Calculated properties

Compound; Space group; System; Method; Result
Ba₂CuSe₃; Immm; -; optB88-vdW; DOS within ~0.2 eV of E_F 0.146 states/eV per atom
Ga₄N₃As; P3m1; uniaxial [1-100] strain of -3%; r²SCAN+SOC; "DOS within ~0.2 eV of E_F 0.100 states/eV per atom; strain energy per atom 7.356 meV per atom; stress along the uniaxial loading direction (positive for tension) -5.735 GPa"
Zr2Ru3In; P4/mmm; on the lattice of Ta2Ru3In; r²SCAN+rVV10; DOS within ~0.2 eV of E_F 0.336 states/eV per atom
Ti₂MoAl; P4₂/mmc; -; SCAN+rVV10; DOS within ~0.2 eV of E_F 1.300 states/eV per atom
CaLa₂Au; R-3m; -; r²SCAN; "DOS within ~0.2 eV of E_F 1.278 states/eV per atom; ⟨v_F⟩ 2.156 10⁵ m/s"
Cd₄Co; I4/m; biaxial ε_∥ = +2.25%, (001) plane; GGA-PBEsol; "DOS within ~0.2 eV of E_F 0.498 states/eV per atom; strain energy per atom 3.810 meV per atom; half-trace of the in-plane stress tensor (compression negative) 1.386 GPa"
ordered LaMg₀.₅Cd₀.₅; P4/mmm; -; r²SCAN; "DOS within ~0.2 eV of E_F 1.091 states/eV per atom; ⟨v_F⟩ 2.856 10⁵ m/s"
ZrAuZn4; P6/mmm; -0.8% biaxial strain in the (11-20) plane; HSE; "DOS within ~0.2 eV of E_F 0.354 states/eV per atom; strain energy per atom 1.406 meV per atom; half-trace of the in-plane stress tensor (compression negative) -1.776 GPa"
Ag₂NiSn; P4/mmm; -; MS-B86bl; "DOS within ~0.2 eV of E_F 0.471 states/eV per atom; ⟨v_F⟩ 6.988 10⁵ m/s"
Pb₂Ge₃C; Imm2; -; HSE; DOS within ~0.2 eV of E_F 0.262 states/eV per atom
CrRh₄; I4/m; uniaxial strain ∥ [100]: +1%, transverse dimensions constant; r²SCAN+rVV10; "DOS within ~0.2 eV of E_F 0.968 states/eV per atom; spin polarization near E_F 23.78 %; highest spin magnetic moment among all atomic sites 2.882 μ_B"
MnCoNiTl; F-43m; -; LDA+SOC; "DOS within ~0.2 eV of E_F 0.612 states/eV per atom; highest spin magnetic moment among all atomic sites 3.317 μ_B; maximum absolute local orbital moment 0.072 μ_B"